compound, case, functional, remark, final number of broken substrate bonds
clean Pt(111) surface, "one impact of a neutral 4 eV Xe atom, incident at 45° from the normal, on a line that passes 1.30 Å from Pt at the top and 0.93 Å from Pt at the top, slab at 0 K", r2SCAN molecular dynamics, "not checked against measurements; one trajectory, not a mean", 0.00
(0001) face of graphite, "one impact of a neutral 30 eV Ar atom, incident along the normal, aimed at a point 0.1 Å from the middle of the widest gap between the top atoms, on a line that passes 1.32 Å from C at the top and 1.36 Å from C at the top, slab at 0 K", r2SCAN molecular dynamics, "not checked against measurements; one trajectory, not a mean", 0.00
bare W(100), "one impact of a neutral 8 eV He atom, incident along the normal, on a line that passes 1.46 Å from W at the top and 1.59 Å from W at the top, slab at 0 K", r2SCAN molecular dynamics, "not checked against measurements; one trajectory, not a mean", 0.00
pristine Si(100) in the p(2×2) asymmetric-dimer structure, "one impact of a neutral 5 eV H atom, incident along the normal, aimed at a point 0.1 Å from the highest Si atom, on a line that passes 0.10 Å from Si at the top and 1.82 Å from Si 1.4 Å below the top, slab at 0 K", r2SCAN molecular dynamics, "not checked against measurements; one trajectory, not a mean", 0.00